hybrid DFT (HSE06) predicts that C vacancy in C14H6K2O18Tb2 [P-1] (site 2i at 0.47 0.66 0.96) (remark: further charges may be stable; 4f levels left out) has a transition level ε(+/0) measured from the VBM of 0.79 eV and a transition level ε(+/0) measured down from the CBM of 3.74 eV.
hybrid DFT (HSE06) predicts that an Al vacancy in defect chalcopyrite zinc aluminum telluride (crystallographic site 2b, atomic coordinates (0, 0, 0.5)) (remark: further charges may be stable) has a transition level ε(-/2-) measured from the VBM of 1.15 eV, a transition level ε(-/2-) measured down from the CBM of 1.29 eV, a transition level ε(2-/3-) measured from the VBM of 1.49 eV and a transition level ε(2-/3-) measured down from the CBM of 0.95 eV.